Ag2TeF6 (P42/mnm) / DFT (r2SCAN) / mean electron effective mass 1.60 m_e
Tb<sub>2</sub>Co(SO<sub>4</sub>)<sub>2</sub>(TeO<sub>3</sub>)<sub>2</sub> (P-1, No. 2) / r2SCAN+U / sizes of spin moments without 4f moments (with spin-orbit coupling, Co) 2.63 μB / net spin moment without 4f moments (with spin-orbit coupling) 3.00 μB per formula unit
TbNi4Au (No. 216) / DFT (r2SCAN) / plasma frequency 3.14 eV / rms Fermi velocity 2.43 ×10⁵ m/s / resistivity times mean free path 15.4 ×10⁻¹⁶ Ω m² / spin polarisation of current -8 %
huntite-type NdGa<sub>3</sub>(BO<sub>3</sub>)<sub>4</sub> / DFT (r2SCAN) / bulk modulus 192 GPa
Cu<sub>8</sub>Zn (I4/mmm, No. 139) / DFT (r2SCAN) / resistivity times mean free path along worst axis 8.00 ×10⁻¹⁶ Ω m²
NaTcCl<sub>4</sub> (P-1, No. 2) / r2SCAN+rVV10 / hole density of states mass 8.5 m_e / effective density of valence states at 300 K 6.2e+20 per cm³ / distance to the next valence band of its spin 0.33 eV
ScMg<sub>5</sub> (P4/mmm, No. 123) / DFT (r2SCAN) / field gradient Vzz (Sc) 2.01 ×10²¹ V/m² / field gradient's asymmetry (Sc) 0.00 / quadrupole coupling size (Sc) 10.7 MHz / highest NQR line (Sc) 2.29 MHz
La<sub>3</sub>NiGa<sub>8</sub>Al<sub>2</sub> (Pmmm, No. 47) / DFT (r2SCAN) / formation energy -0.68 eV/atom